DFT results

r²SCAN run on La4PtIn12 (Im-3m) finished: mean Bader basin volume V_Bader of La = 24.3 Å^3, mean Bader basin volume V_Bader of Pt = 26.5 Å^3, mean Bader basin volume V_Bader of In = 26.5 Å^3
r²SCAN run on Ga3AsS3 (#8) finished: mean Bader basin volume V_Bader of Ga = 13.8 Å^3, mean Bader basin volume V_Bader of As = 27.9 Å^3, mean Bader basin volume V_Bader of S = 29.5 Å^3
r²SCAN run on SrAuZnGa2 (#119) finished: mean Bader basin volume V_Bader of Sr = 19.0 Å^3, mean Bader basin volume V_Bader of Au = 26.6 Å^3, mean Bader basin volume V_Bader of Zn = 18.1 Å^3, mean Bader basin volume V_Bader of Ga = 20.2 Å^3
r2SCAN+U+rVV10 run on NiNpCl6 (#162) finished: mean Bader basin volume V_Bader of Ni = 10.1 Å^3, mean Bader basin volume V_Bader of Np = 18.5 Å^3, mean Bader basin volume V_Bader of Cl = 30.5 Å^3
r2SCAN+rVV10 run on FrK4I5 (#71) finished: mean Bader basin volume V_Bader of Fr = 44.6 Å^3, mean Bader basin volume V_Bader of K = 23.9 Å^3, mean Bader basin volume V_Bader of I = 64.2 Å^3
r²SCAN run on Sc3ZrAl2 (#123) finished: mean Bader basin volume V_Bader of Sc = 13.3 Å^3, mean Bader basin volume V_Bader of Zr = 30.5 Å^3, mean Bader basin volume V_Bader of Al = 27.3 Å^3
r²SCAN run on MgIr2Cu (#12) finished: mean Bader basin volume V_Bader of Mg = 5.1 Å^3, mean Bader basin volume V_Bader of Ir = 19.3 Å^3, mean Bader basin volume V_Bader of Cu = 12.5 Å^3
r2SCAN+U run on Cu2V3Sb(PO4)6 (#1) finished: mean Bader basin volume V_Bader of Cu = 12.4 Å^3, mean Bader basin volume V_Bader of V = 7.6 Å^3, mean Bader basin volume V_Bader of Sb = 8.3 Å^3, mean Bader basin volume V_Bader of P = 2.8 Å^3, mean Bader basin volume V_Bader of O = 15.3 Å^3
r²SCAN run on Sr6Pd2Pt (Pnnm) finished: mean Bader basin volume V_Bader of Sr = 31.3 Å^3, mean Bader basin volume V_Bader of Pd = 55.2 Å^3, mean Bader basin volume V_Bader of Pt = 50.9 Å^3
r²SCAN run on La7Zr (#225) finished: mean Bader basin volume V_Bader of La = 33.7 Å^3, mean Bader basin volume V_Bader of Zr = 41.6 Å^3
r2SCAN+rVV10 run on Sr4Pd3Bi8 (#115) finished: mean Bader basin volume V_Bader of Sr = 19.9 Å^3, mean Bader basin volume V_Bader of Pd = 22.6 Å^3, mean Bader basin volume V_Bader of Bi = 37.6 Å^3
r²SCAN run on Sr2Pt4InAs3 (P-4m2) finished: mean Bader basin volume V_Bader of Sr = 18.0 Å^3, mean Bader basin volume V_Bader of Pt = 23.8 Å^3, mean Bader basin volume V_Bader of In = 18.4 Å^3, mean Bader basin volume V_Bader of As = 19.1 Å^3
r2SCAN+U run on SrCo3O6 (#12) finished: mean Bader basin volume V_Bader of Sr = 18.9 Å^3, mean Bader basin volume V_Bader of Co = 7.0 Å^3, mean Bader basin volume V_Bader of O = 13.0 Å^3
r2SCAN+rVV10 run on Y4In3Te8 (#12) finished: mean Bader basin volume V_Bader of Y = 17.1 Å^3, mean Bader basin volume V_Bader of In = 24.4 Å^3, mean Bader basin volume V_Bader of Te = 43.7 Å^3
r²SCAN run on CuGaMo2O8 (#15) finished: mean Bader basin volume V_Bader of Cu = 9.5 Å^3, mean Bader basin volume V_Bader of Ga = 7.0 Å^3, mean Bader basin volume V_Bader of Mo = 8.9 Å^3, mean Bader basin volume V_Bader of O = 11.6 Å^3
r²SCAN run on TiNbIrPt (#47) finished: mean Bader basin volume V_Bader of Ti = 9.4 Å^3, mean Bader basin volume V_Bader of Nb = 13.2 Å^3, mean Bader basin volume V_Bader of Ir = 19.7 Å^3, mean Bader basin volume V_Bader of Pt = 19.8 Å^3
r²SCAN run on Hf3Ni4Bi4 (#121) finished: mean Bader basin volume V_Bader of Hf = 15.3 Å^3, mean Bader basin volume V_Bader of Ni = 17.0 Å^3, mean Bader basin volume V_Bader of Bi = 29.6 Å^3
r2SCAN+rVV10 run on C13H14BrNO3 (#5) finished: mean Bader basin volume V_Bader of C = 8.9 Å^3, mean Bader basin volume V_Bader of H = 6.4 Å^3, mean Bader basin volume V_Bader of O = 15.1 Å^3, mean Bader basin volume V_Bader of N = 10.4 Å^3, mean Bader basin volume V_Bader of Br = 36.2 Å^3
r²SCAN run on Sc2FeNiGa4 (#38) finished: mean Bader basin volume V_Bader of Sc = 11.4 Å^3, mean Bader basin volume V_Bader of Fe = 15.7 Å^3, mean Bader basin volume V_Bader of Ni = 15.8 Å^3, mean Bader basin volume V_Bader of Ga = 17.8 Å^3
r2SCAN+rVV10 run on C6H4F8N2P4 (#2) finished: mean Bader basin volume V_Bader of C = 10.3 Å^3, mean Bader basin volume V_Bader of H = 6.1 Å^3, mean Bader basin volume V_Bader of P = 16.5 Å^3, mean Bader basin volume V_Bader of N = 13.3 Å^3, mean Bader basin volume V_Bader of F = 16.0 Å^3
r²SCAN run on glaserite-type K1.5Na0.5SeO4 (#164) finished: mean Bader basin volume V_Bader of K = 19.2 Å^3, mean Bader basin volume V_Bader of Na = 8.1 Å^3, mean Bader basin volume V_Bader of Se = 8.1 Å^3, mean Bader basin volume V_Bader of O = 17.4 Å^3
r2SCAN+U+rVV10 run on NiMn2Cl6 (C2/m) finished: mean Bader basin volume V_Bader of Ni = 10.3 Å^3, mean Bader basin volume V_Bader of Mn = 11.1 Å^3, mean Bader basin volume V_Bader of Cl = 27.4 Å^3
r2SCAN+rVV10 run on Rb2NaAmCl6 (#12) finished: mean Bader basin volume V_Bader of Rb = 29.7 Å^3, mean Bader basin volume V_Bader of Na = 8.7 Å^3, mean Bader basin volume V_Bader of Am = 19.4 Å^3, mean Bader basin volume V_Bader of Cl = 35.1 Å^3
r²SCAN run on tetragonal perovskite NaTaO3 finished: mean Bader basin volume V_Bader of Na = 8.3 Å^3, mean Bader basin volume V_Bader of Ta = 8.9 Å^3, mean Bader basin volume V_Bader of O = 14.1 Å^3
r²SCAN run on Sc3Pt2Ga3 (#189) finished: mean Bader basin volume V_Bader of Sc = 10.7 Å^3, mean Bader basin volume V_Bader of Pt = 25.0 Å^3, mean Bader basin volume V_Bader of Ga = 21.2 Å^3
r²SCAN run on MgRh3Ga2 (#123) finished: mean Bader basin volume V_Bader of Mg = 5.1 Å^3, mean Bader basin volume V_Bader of Rh = 18.8 Å^3, mean Bader basin volume V_Bader of Ga = 10.9 Å^3
r²SCAN run on Ba4AgF10 (R-3m) finished: mean Bader basin volume V_Bader of Ag = 15.7 Å^3, mean Bader basin volume V_Bader of Ba = 24.0 Å^3, mean Bader basin volume V_Bader of F = 15.8 Å^3
r²SCAN run on La2Ir7 (#166) finished: mean Bader basin volume V_Bader of La = 19.0 Å^3, mean Bader basin volume V_Bader of Ir = 18.1 Å^3
r2SCAN+U run on Na2CeCl5 (#63) finished: mean Bader basin volume V_Bader of Na = 9.8 Å^3, mean Bader basin volume V_Bader of Ce = 20.7 Å^3, mean Bader basin volume V_Bader of Cl = 36.9 Å^3
r²SCAN run on Hf2Ta2Rh (#139) finished: mean Bader basin volume V_Bader of Hf = 14.9 Å^3, mean Bader basin volume V_Bader of Ta = 19.7 Å^3, mean Bader basin volume V_Bader of Rh = 22.2 Å^3
r²SCAN run on Co2IrGa3 (P4/mmm) finished: mean Bader basin volume V_Bader of Co = 12.0 Å^3, mean Bader basin volume V_Bader of Ir = 17.8 Å^3, mean Bader basin volume V_Bader of Ga = 10.9 Å^3
r²SCAN run on CoRh6Pd (#12) finished: mean Bader basin volume V_Bader of Co = 10.1 Å^3, mean Bader basin volume V_Bader of Rh = 14.1 Å^3, mean Bader basin volume V_Bader of Pd = 14.0 Å^3